{"formula": "clean TiN(100) surface", "case": "reaction Mn(EtCp)2 → Mn(EtCp)* + EtCp* (Mn(EtCp)2 = bis(ethylcyclopentadienyl)manganese), 10 Pa gas pressure, 1.16 nm² cell", "xc": "transition-state theory on rev-vdW-DF2//r2SCAN+rVV10", "remark": "this method missed its lab check on sticking probabilities; a higher saddle may lie on the way; a lower path may exist; a structure isn't fully relaxed; crowded by its periodic images", "log10 kr (reverse reaction, kr in s⁻¹) at 250 °C": 0.7}
{"formula": "clean copper (111) surface", "case": "reaction RuCpEt(CO)2 → Ru(C5H5)Et(CO)* + CO* (RuCpEt(CO)2 = dicarbonyl(cyclopentadienyl)(ethyl)ruthenium) at a full inhibitor layer of butanethiol (bound by BuSH → C4H9S* + ½ H2; 6.1 per nm²), less one molecule per cell,, cell footprint 1.48 nm²", "xc": "r2SCAN+rVV10", "Bader charge of the reacting Cu atom at the transition state [e]": 0.12, "Bader charge of the reacting Ru atom at the transition state [e]": 0.86, "Bader charge of the reacting C atom at the transition state [e]": 0.86}
{"formula": "clean tungsten (110) surface", "case": "reaction C8H18O3P* → C8H18O2P* + O* at a full inhibitor layer of octylphosphonic acid (bound by OctPO3H2 → PC8H18O3* + ½ H2; 5.4 per nm²), cell footprint 1.48 nm²", "xc": "r2SCAN+rVV10", "remark": "this method missed its lab check on layers' densities and losses; the products may lie far above their lowest places", "energy change of reaction, with the products still adsorbed [eV]": -0.28}
{"formula": "Ru(0001), with a quarter layer of O in hcp hollows (2×2)", "case": "reaction Hf(NMe2)4 → C8H23HfN4* + H* (by C-H scission, on the surface's metal atoms; Hf(NMe2)4 = tetrakis(dimethylamido)hafnium) at a full inhibitor layer of (dimethylamino)trimethylsilane (bound by SiMe3(NMe2) → SiC3H9* + C2H6N*; 1.1 per nm²), less one molecule per cell,, 1.76 nm² cell", "xc": "r2SCAN+rVV10", "Bader charge of the reacting Ru atom at the transition state [e]": 0.21, "Bader charge of the reacting C atom at the transition state [e]": 0.31, "Bader charge of the reacting H atom at the transition state [e]": -0.05}
{"formula": "α-cristobalite SiO2(101) with 4.9 single silanols per nm²", "case": "reaction O-[C3H9Si]* + HfCl4 → O-HfCl3* + [C3H9Si]Cl at a full inhibitor layer of (dimethylamino)trimethylsilane (bound by SiMe3(NMe2) + H* → SiC3H9* + C2H7N; 2.5 per nm²), less one molecule per cell,, 1.63 nm² cell", "xc": "HSE06-D3(BJ)//r2SCAN+rVV10", "remark": "not checked against measurements", "transition-state energy referenced to the reactants at infinite separation [eV]": 1.00, "activation barrier relative to the adsorbed state [eV]": 2.23, "ΔE_rxn (separated reactants → adsorbed products) [eV]": -0.88, "reaction energy to the fully separated products, referenced to the separated reactants [eV]": -0.17}
{"formula": "amorphous HfO2 with 6.7 OH per nm²", "case": "(cyclopentadienyl)tris(dimethylamido)zirconium adsorbed on a full inhibitor layer of butanethiol (bound by BuSH + OH* → C4H9S* + H2O; 3.3 per nm²), less one molecule per cell,, 1.19 nm² cell, gas at 10 Pa", "xc": "transition-state theory on HSE06-D3(BJ)//r2SCAN+rVV10", "remark": "not checked against measurements; one patch of a glass that a learned potential made; with estimated vibrations", "log₁₀ of the equilibrium fractional surface coverage of the undissociated molecule at 250 °C, reactions excluded": -5.6}
{"formula": "amorphous Al2O3 with 7.2 F per nm²", "case": "reaction HfCl4 → HfCl3* + Cl*, 1.11 nm² cell, gas at 10 Pa", "xc": "transition-state theory on optB88-vdW//r2SCAN+rVV10", "remark": "r2SCAN+rVV10 missed its lab check on sticking probabilities; an unconfirmed saddle; includes a rearrangement of the surface; one patch of a glass that a learned potential made; the slab has a lower form; with estimated vibrations", "Ea(from adsorbed state, 250 °C) in the Arrhenius rate law [eV]": 0.20, "base-10 logarithm of the unimolecular rate constant from the adsorbed state in s⁻¹ at 250 °C": 11.5}
{"formula": "wurtzite CoO(0001) with 5.7 bridging OH per nm² (a model of native cobalt oxide)", "case": "tetrakis(dimethylamido)hafnium adsorbed on a full inhibitor layer of ethanol (bound by EtOH + OH* → C2H5O* + H2O; 5.7 per nm²), less one molecule per cell,, cell footprint 1.40 nm²", "xc": "r2SCAN+rVV10", "remark": "not checked against measurements", "molecular adsorption energy, E(surface + molecule) − E(surface) − E(molecule) [eV]": -0.67}
{"formula": "β-Si3N4(0001) with 6.0 OH and 6.0 NH per nm², carrying the product of O-H* + Ru(cymene)(chd) → O-Ru(cymene)(chd·H)*", "case": "reaction Ru(cymene)(chd·H)* + H2 → Ru(chd·H)(H2)* + cymene, 10 Pa gas pressure, 1.50 nm² cell", "xc": "transition-state theory on r2SCAN+rVV10", "remark": "not checked against measurements; a lower path may exist; from a constrained structure, not a true saddle; the slab has a lower form; with estimated vibrations", "log10(r_net / s⁻¹) per site at 150 °C, competing reactions neglected": -12.6, "log10(r_net / s⁻¹) per site at 250 °C, competing reactions neglected": -9.3, "log10(r_net / s⁻¹) per site at 350 °C, competing reactions neglected": -7.0, "log10(r_net / s⁻¹) per site at 450 °C, competing reactions neglected": -5.3}